## Ba7Ru2O12 (P21)
r²SCAN results
E_hull (compound itself excluded from the hull): 71 meV/atom

## SnRhMgSc (F-43m, no. 216)
r²SCAN results
E_hull (compound itself excluded from the hull): 91 meV/atom

## MoNb₄Ti₂Hf (R3m, no. 160)
r²SCAN results
E_hull (compound itself excluded from the hull): 60 meV/atom
cohesive energy: 5.86 eV/atom
density of states at the Fermi energy: 1.43 per eV per atom

## Pt7I8Br6 (Cmce)
r²SCAN results
E_hull (compound itself excluded from the hull): 34 meV/atom

## GaNiTa (F-43m, no. 216)
r²SCAN results
E_hull (compound itself excluded from the hull): -2 meV/atom

## Ba3Sr3Au4Al4O10 (R3)
r²SCAN results
remark: with spin-orbit coupling
E_hull (compound itself excluded from the hull): 112 meV/atom

## AlIrSi (Aea2, no. 41)
r²SCAN results
E_hull (compound itself excluded from the hull): -95 meV/atom

## Cu₂MgGe (Cmcm, no. 63)
r²SCAN results
E_hull (compound itself excluded from the hull): 29 meV/atom
density of states at the Fermi energy: 0.28 per eV per atom

## Bi₁₂LaSr₁₅Br₄ (Im-3m, no. 229)
r2SCAN+rVV10 results
E_hull (compound itself excluded from the hull): 109 meV/atom
density of states at the Fermi energy: 0.61 per eV per atom

## GaTl₂Ge₃SiBO₁₂ (I-4, no. 82)
r²SCAN results
remark: with spin-orbit coupling
E_hull (compound itself excluded from the hull): 32 meV/atom

## TiNb3 (Immm)
r²SCAN results
E_hull (compound itself excluded from the hull): 29 meV/atom
density of states at the Fermi energy: 1.52 per eV per atom

## Rh₅Ga₃O₁₂ (R3, no. 146)
r²SCAN results
E_hull (compound itself excluded from the hull): 40 meV/atom

## SnGa₃LiP₄ (P3m1, no. 156)
r2SCAN+rVV10 results
remark: with spin-orbit coupling
E_hull (compound itself excluded from the hull): 41 meV/atom

## PbSb3OSe3SF (C2/m)
HSE06+D3 results
remark: with spin-orbit coupling
E_hull (compound itself excluded from the hull): 31 meV/atom

## WTi₂Fe₅O₁₂ (P1, no. 1)
r2SCAN+U results
E_hull (compound itself excluded from the hull): 22 meV/atom

## Al₂Ga₂Au₃CuTe₈ (P-4, no. 81)
HSE06 results
E_hull (compound itself excluded from the hull): 19 meV/atom

## Sn₂Ta₅Ge (I4/mcm, no. 140)
r2SCAN+rVV10 results
E_hull (compound itself excluded from the hull): 44 meV/atom
density of states at the Fermi energy: 0.44 per eV per atom

## MnCu₂Gd₂La₂O₁₀ (P2₁/c, no. 14)
r2SCAN+U results
E_hull (compound itself excluded from the hull): 16 meV/atom

## AlCdMgBiTe₂ (R3m, no. 160)
r2SCAN+rVV10 results
remark: with spin-orbit coupling
E_hull (compound itself excluded from the hull): 61 meV/atom

## Nb₂Ta₉HfC₆ (P31m, no. 157)
r²SCAN results
E_hull (compound itself excluded from the hull): 16 meV/atom
density of states at the Fermi energy: 0.19 per eV per atom

## ZnHgCuBr₅ (C222, no. 21)
r2SCAN+rVV10 results
E_hull (compound itself excluded from the hull): 33 meV/atom

## Sc₁₇CO₆N₁₀ (C2/m, no. 12)
r²SCAN results
E_hull (compound itself excluded from the hull): 8 meV/atom

## VTi₄C₅ (I4/m, no. 87)
r²SCAN results
E_hull (compound itself excluded from the hull): 12 meV/atom
density of states at the Fermi energy: 0.26 per eV per atom

## TaNi₂Nd₃O₉ (P2₁/c, no. 14)
r2SCAN+U results
E_hull (compound itself excluded from the hull): 7 meV/atom

## PbHg3Ti4O12 (Im-3)
r2SCAN+rVV10 results
remark: with spin-orbit coupling
E_hull (compound itself excluded from the hull): 42 meV/atom

## Al₄Be₆Si₈C₁₁N₄ (P3m1, no. 156)
r2SCAN+rVV10 results
E_hull (compound itself excluded from the hull): 39 meV/atom

## BiTlTe₂ (R3m, no. 160)
HSE06+D3 results
E_hull (compound itself excluded from the hull): 23 meV/atom

## TlCu3In6SiTe13 (P1)
r2SCAN+rVV10 results
E_hull (compound itself excluded from the hull): 36 meV/atom

## Hg₃Ge₁₈O₆N₂₀ (P-6, no. 174)
r²SCAN results
remark: with spin-orbit coupling
E_hull (compound itself excluded from the hull): 42 meV/atom

## ScZnTl₂LiTe₄ (R3m, no. 160)
r²SCAN results
E_hull (compound itself excluded from the hull): 31 meV/atom

## Mo5P4Te2 (R3m)
r2SCAN+D4 results
E_hull (compound itself excluded from the hull): 43 meV/atom
density of states at the Fermi energy: 0.33 per eV per atom

## GaMn₃Ti₃Ge₂ (P-62m, no. 189)
r²SCAN results
E_hull (compound itself excluded from the hull): -23 meV/atom